First-principles data

| compound | space group | system | functional | remark | substitutional energy [eV] |
|---|---|---|---|---|---|
| Cu1 Ga1 Pt2 Sr1 | I4̄m2 | Ag substitutional on Cu (Ag_Cu), 1 in 5 | r2SCAN+D3(BJ)+SOC | doubtful: it includes the strain energy of another functional's geometry | 0.32 |
| YHOS | P21/m | Mg substituting for Y, 1 in 8 | PBEsol | - | 4.17 |
| WAlO4 | C2/m | Bi substituting for W, 1 in 8 | rev-vdW-DF2 | doubtful: it includes the strain energy of another functional's geometry | 5.25 |
| As3 Ga3 In4 Sb4 | P1 | Se substitutional on As (Se_As) (next to 4 In), 1 in 6 | LDA | doubtful: it includes the strain energy of another functional's geometry | -0.20 |
| K3Au3As2 | R-3m | Cd substituting for Au, 1 in 12 | MACE-MPA-0 (machine-learned potential) | - | 0.38 |
| Ru1 Sb1 U1 | P6̄2m | Pt substitutional on Ru (Pt_Ru) (next to 3 Sb and 6 U), 1 in 9 | SevenNet-l3i5 (machine-learned potential) | - | -0.99 |
| C3 Ti2 Zr1 | I4/mmm | N substitutional on C (N_C) (next to 2 Ti and 4 Zr), 1 in 15 | r2SCAN | - | -2.47 |
| Ba1 Se2 Zn1 | P4₂/m | Sb substitutional on Zn (Sb_Zn), 1 in 8 | r2SCAN+rVV10 | doubtful: it includes the strain energy of another functional's geometry | 1.97 |
| monoclinic magnesium tungstate | - | Co substitutional on Mg (Co_Mg), 1 in 8 | HSE06 | - | 2.75 |
| Cd3 Pb3 S4 Se2 | Cm | Al substitutional on Cd (Al_Cd) (next to 4 S), 1 in 9 | vdW-DF-cx | doubtful: it includes the strain energy of another functional's geometry | -0.61 |
| Al5 Ni1 Ti1 | R3m | Zr substitutional on Ti (Zr_Ti), 1 in 4 | MACE-MPA-0 (machine-learned potential) | - | 0.25 |
| α-PbO2 | Pbcn | Ga substituting for Pb, 1 in 8 | r2SCAN | - | -0.59 |
| Ag1 Ba2 In2 | C2/m | Cd substitutional on In (Cd_In) (3-fold site), 1 in 12 | PET-OMAD-S (machine-learned potential) | - | 0.31 |
| keithconnite (Pd₂₀Te₇) | - | Br substitutional on Te (Br_Te) (12-fold site), 1 in 14 | AM05 | doubtful: it includes the strain energy of another functional's geometry | 1.82 |
| Cd3 Hg3 S4 Te2 | P3m1 | I substitutional on Te (I_Te) (site 1 of 2), 1 in 6 | TM | doubtful: it includes the strain energy of another functional's geometry | -0.19 |
| indium arsenate | Cmcm | Sn substitutional on In (Sn_In), 1 in 8 | HSE06 | - | 1.71 |